Computed values

r2SCAN+rVV10 with HSE06 band edges predicts that a Zn interstitial defect (Zn<sub>i</sub>) in alpha-arsenic telluride (space group C2/m) (remark: a lower state may be missing; spin-orbit coupling matters here, and is left out; this method missed its lab check) has a transition level above valence band (+2/0) of 0.39 eV and a transition level below conduction band (+2/0) of 0.37 eV.
r2SCAN+rVV10 gives a surface N atom (bonded to 2 H and Ga; accepting 2 H bonds from N, donating an H bond to N; level with the surface's top heavy atom; one of 6 alike) of GaN(10-10) with 1 ML of NH<sub>2</sub> on Ga and 1 ML of H on N (1 ML = one per top-layer atom of that element) a shortest bond length N-H of 1.01 Å, a longest bond length N-H of 1.02 Å, a bond length N-Ga of 1.89 Å, a shortest hydrogen-bond length from H to its acceptor (accepted from N) of 2.25 Å and a hydrogen-bond length from H to its acceptor (donated to N) of 2.25 Å.
transition-state theory on HSE06-D3(BJ)//r2SCAN+rVV10 predicts that the reaction O-H* + HfCl4 → O-HfCl3* + HCl at a full inhibitor layer of (dimethylamino)trimethylsilane (bound by SiMe3(NMe2) + H* → SiC3H9* + C2H7N; 3.4 per nm²) on a-InGaZnO<sub>4</sub> (6.9 OH/nm²) (1.16 nm² cell, gas at 10 Pa) (remark: not checked against measurements; a product has no bond to the surface, and might desorb; a surface atom is drawn up, over an unknown barrier; from a constrained structure, not a true saddle; one patch of a glass that a learned potential made; the slab has a lower form; the true top may be higher; with estimated vibrations) has a log10 of the net rate per site in s⁻¹, ignoring competing reactions (150 °C) of -15.9, a log10 of the net rate per site in s⁻¹, ignoring competing reactions (250 °C) of -13.2 and a log10 of the net rate per site in s⁻¹, ignoring competing reactions (350 °C) of -11.4.
ωB97X-D3(BJ) predicts that the post-reactive complex for Al(CH<sub>3</sub>)<sub>2</sub>Cl + SiH<sub>4</sub> → Al(SiH<sub>3</sub>)(CH<sub>3</sub>)<sub>2</sub> + HCl (silylation, gas phase) (singlet) has an entropy at 298 K and 1 bar relative to the separated reactants of -110.3 J/(mol K) and a total Hirshfeld charge on the first reactant's atoms of 0.03 e.